Computed values

* elemental silicon (Si) [Fd-3m], interstitial silicon atom at a 90° Shockley partial dislocation, Burgers vector 1/6⟨112⟩, line along ⟨110⟩, glide plane (111), core structure: glide set, with the double-period reconstruction, one defect per 15.4 Å of line: r²SCAN (remark: not checked against measurements) core-site defect level (+1/0) above bulk Ev 0.31 eV, core-site defect level (0/-1) above bulk Ev 0.51 eV, Fermi level above the bulk VBM at which the defect in the bulk changes between charge states +2 and +1 0.42 eV, Fermi level above the bulk VBM at which the defect in the bulk changes between charge states +1 and 0 0.47 eV